Compound	Symmetry	System	Theory	Remark	Result
hexagonal LaYAl6	P-6m2	neutral aluminum vacancy (site 1 of 2), 48-atom cell, μ_i = μ_i(pure element)	PBE	doubtful: it includes the strain energy of another functional's geometry	formation energy 1.56 eV
TiIrBr6	C2	sheet, 1 layer	r2SCAN+rVV10	-	ionization potential 5.39 eV
Fe5Co4Ni	P4/mmm	Cu substituting for Fe (next to 8 Co), 20% Cu	LDA	-	density of states within about 0.4 eV of the Fermi energy 1.001 states/eV per atom; spin polarisation near the Fermi level -44.98 %; cell spin magnetic moment 17.3 μ_B; maximum local spin moment 2.592 μ_B
monoclinic Zr2SnPtS8	C2/m	-	rev-vdW-DF2	-	electron band mass 0.41 m₀
CaZrO3	P3m1	(11-20) surface, 7.1 Å film	HSE06@PBE	-	theoretical minimum direct band gap 4.938 eV
cubic ordered Zr0.25Ti0.75N	Pm-3m	vanadium replacing zirconium, sublattice concentration 1/4	PBEsol	-	density of states within about 0.4 eV of the Fermi energy 0.421 states/eV per atom
tetragonal Pb2TiNbO6	P4/mmm	neutral titanium-on-lead antisite defect, 30-atom cell, μ_i = μ_i(pure element)	PBEsol	-	formation energy -1.14 eV
rhombohedral CoNiSi4(11-20) surface	R-3m	7.5 Å thick	LDA	doubtful: it includes the strain energy of another functional's geometry	specific surface energy 1.89 J m⁻²
tetragonal MoGeSi(1 1 0) surface	I4mm	6.9 Å thick	LDA	-	density of states within about 0.2 eV of the Fermi energy 0.704 states/eV per atom
orthorhombic ordered Al0.875Ga0.125P0.25As0.75	Imm2	-	PET-OMAD-S (machine-learned potential)	-	bulk elastic modulus 70 GPa
InGa5Se6	-	freestanding sheet	PBEsol	-	mean in-plane stiffness (2D Young's modulus) 66.93 N/m
Mg3CuCl8	P2/m	-	LDA	doubtful: it includes the strain energy of another functional's geometry	heat of formation -1.66 eV/atom